## Pd3Mg (Pmmn, no. 59), pressure: 6 GPa
WC results
electronic density of states near the Fermi level (within about 0.2 eV): 0.688 states/eV per atom

## 6R-TaS2 (R3m, no. 160), biaxially strained by -1.5% in the (0001) plane
rev-vdW-DF2 results
electronic density of states near the Fermi level (within about 0.2 eV): 0.556 states/eV per atom
strain energy per atom: 6.990 meV atom⁻¹
average in-plane stress (σ_xx + σ_yy)/2 (tensile > 0): -3.821 GPa

## In2SiSTe2 (P3m1, no. 156)
HSE06 results
electronic density of states near the Fermi level (within about 0.2 eV): 0.156 states/eV per atom

## ordered Sb2Se0.5Te2.5 (Imm2, no. 44)
MN12-L results
electronic density of states near the Fermi level (within about 0.2 eV): 0.636 states/eV per atom

## Pd7Rh2 (Fmmm, no. 69)
r2SCAN results
electronic density of states near the Fermi level (within about 0.2 eV): 0.928 states/eV per atom
spin polarization near E_F: -63.95 %
maximum local spin moment: 1.465 μB

## Ti5CuNi2 (Imm2, no. 44)
r2SCAN+rVV10 results
electronic density of states near the Fermi level (within about 0.2 eV): 1.346 states/eV per atom

## NbB3 (R-3m, no. 166)
SCAN results
electronic density of states near the Fermi level (within about 0.2 eV): 0.088 states/eV per atom

## BiIn2Ni3 (P6/mmm, no. 191), biaxially strained by +2.25% in the (0001) plane
PBEsol results
electronic density of states near the Fermi level (within about 0.2 eV): 0.722 states/eV per atom
strain energy per atom: 11.30 meV atom⁻¹
average in-plane stress (σ_xx + σ_yy)/2 (tensile > 0): 4.523 GPa

## SnAuMn2S4 (I-42m, no. 121)
PBEsol results
electronic density of states near the Fermi level (within about 0.2 eV): 0.564 states/eV per atom
maximum local spin moment: 3.598 μB

## RuCeSbO (P4/nmm, no. 129), using the CeRuAsO cell parameters
HSE06 results
electronic density of states near the Fermi level (within about 0.2 eV): 0.197 states/eV per atom
spin polarization near E_F: -3.26 %
maximum local spin moment: 0.879 μB

## PtCu6Pb (P-6m2)
r2SCAN results
remark: doubtful: the k-mesh, or the interpolation on it, may be too coarse
electronic density of states near the Fermi level (within about 0.2 eV): 0.239 states/eV per atom

## Zr4C2AsSe (P-6m2)
r2SCAN results
electronic density of states near the Fermi level (within about 0.2 eV): 0.367 states/eV per atom